First-principles data

In2O3 (space group Ia-3), Zn migration by the vacancy mechanism, bixbyite, on In's site, paired with a vacancy of In, charge -4
functional: HSE
remark: The guest and the vacancy have formal charges of one sign, so they may repel, and be kept together only by the definition
E_mig for 3D diffusion: 1.94 eV
highest TS energy among impurity hops: 1.45 eV

LiLa4CuO8 (space group Cmmm), (131) surface, ending in half a plane of O over 2 La, from the bulk band edges
functional: HSE
electron affinity (EA): 3.81 eV

C8H16FeN4Na2O4S2 (space group P21/c), (100) surface, ending in half a plane of Na over 2 H, from the bulk band edges
functional: r2SCAN+rVV10
electron affinity (EA): 2.00 eV

Ca2FeO3Cl (space group P4/nmm), (102) surface, ending in half a plane of Cl over O, Fe, Ca, O, O, Cl, Ca, Ca, half a plane of Cl and O, from the bulk band edges
functional: HSE
VBM depth below vacuum: 6.58 eV

TlCuThSe₃ (space group Cmcm, No. 63), hydrogen interstitial defect (Hᵢ), under the most favorable growth conditions for the defect
functional: r2SCAN+rVV10 with HSE06 band edges
formation energy for EF in the middle of the band gap: 1.59 eV

Lu2O2(O2) (space group C2/m), (010) surface, ending in LuO2 over LuO2, from the bulk band edges
functional: HSE
electron affinity (EA): -0.22 eV

ottemannite Sn₂S₃ (space group Pnma, No. 62), substitutional oxygen impurity at the sulfur site (OS), Wyckoff position 4c at (0.28, 0.25, 0.71), growth conditions giving the defect its lowest formation energy
functional: r2SCAN+rVV10 with HSE06 band edges
formation energy for EF in the middle of the band gap: 0.63 eV

ScGa₃N₄ (space group Cm, No. 8), nitrogen vacancy (VN), 2a (0.06, 0, 0.71)
functional: r2SCAN with HSE06 band edges
remark: further charges may be stable
emission bandwidth at 300 K for electron capture by a center of charge +2: 0.51 eV

ScSbTe3 (space group Pnma), Sn on Sb's site, in the growth that favours it most
functional: r2SCAN+rVV10 with HSE06 band edges
formation energy for EF in the middle of the band gap: -0.09 eV

FeIn(BO₃)₂ (space group R3̄, No. 148), (101̄4) slab, outermost layer O, subsurface O and FeInB₂O₂, from the bulk band edges
functional: HSE
electron affinity (EA): 4.69 eV

monoclinic HfO2 (space group P21/c), Zr on Hf's site next to interstitial Cu
functional: HSE
complex binding energy (Zr_Hf⁰ + Cuᵢ⁺³ -> (Zr_Hf–Cuᵢ)⁺³, positive means attraction): 0.08 eV
complex binding energy (Zr_Hf⁰ + Cuᵢ⁺² -> (Zr_Hf–Cuᵢ)⁺², positive means attraction): 0.02 eV
complex binding energy (Zr_Hf⁰ + Cuᵢ⁺¹ -> (Zr_Hf–Cuᵢ)⁺¹, positive means attraction): 0.02 eV
complex binding energy (Zr_Hf⁰ + Cuᵢ⁻¹ -> (Zr_Hf–Cuᵢ)⁻¹, positive means attraction): 0.20 eV

MgSc₂S₄ thiospinel, (1 1 0) slab, outermost layer half a plane of S, subsurface half a plane of Sc, half a plane of S and MgScS₂
functional: r²SCAN
out-of-plane displacement of outer sulfur atoms (positive away from the slab centre): 0.09 Å

monoclinic CuF₂ (space group P2₁/c, No. 14), (1 1 0) slab, outermost layer half a plane of F, subsurface half a plane of Cu, half a plane of F and Cu, from the bulk band edges
functional: HSE
electron affinity (EA): 4.28 eV

MnTiSb2O8 (space group Cmmm), (130) surface, ending in half a plane of Sb over 2 O, from the bulk band edges
functional: HSE
VBM depth below vacuum: 5.85 eV

Hg₂SbF₅ (space group P1, No. 1)
functional: r2SCAN+rVV10
nearest-neighbour bond length d(Sb–F): 1.95 Å
nearest-neighbour bond length d(Hg–F): 2.29 Å
dNN(Hg–Hg): 2.58 Å

GaMoO₄ (space group I4₁md, No. 109), (3 1 0) slab, outermost layer 2 O, subsurface 2 O, GaMo and 2 O and, on the other side, outermost layer 2 O, subsurface GaMo
functional: r2SCAN+U
average surface energy: 0.97 J/m^2
occupied surface-state energy referenced to the valence band top: 0.80 eV
mean tensile surface stress τ (in-plane average): 2.0 N/m

CaMoO₃ (space group Pnma, No. 62), (0 0 1) slab, outermost layer 2 O, subsurface O
functional: r²SCAN
workfunction: 3.33 eV

Co2CrAl (space group Fm-3m), (111) surface, ending in half a plane of Al over Co
functional: r²SCAN
mean in-plane tensile surface stress: 0.5 N/m

monoclinic ZrO₂, fluorine–magnesium complex (FO–MgZr)
functional: HSE
μ_spin(q = -1): 0 μB

3R-MoSe₂, selenium vacancy (VSe), 3a (0, 0, 0.42)
functional: r2SCAN+rVV10 with HSE06 band edges
FWHM at 300 K of the luminescence from hole capture by a centre of charge -1: 0.16 eV

cubic BAs (space group F-43m), interstitial H next to interstitial H
functional: HSE
μ_spin(q = 0): 0 μB

SrRhPt (space group Imma, No. 74), (0 1 1) slab, outermost layer half a plane of Pt, subsurface Sr
functional: r²SCAN
mean in-plane tensile surface stress: 2.6 N/m

MgZnSi₂As₄ (space group I4̄, No. 82), (0 0 1) slab, outermost layer half a plane of As, subsurface MgSi, from the bulk band edges
functional: HSE
electron affinity (EA): 3.85 eV

SnV₄O₁₂ (space group C2, No. 5), (1 0 0) slab, outermost layer 2 O (out of 3 O), subsurface O, O, V, V, O (out of 3 O) and O, from the bulk band edges
functional: HSE
VBM depth below vacuum: 10.48 eV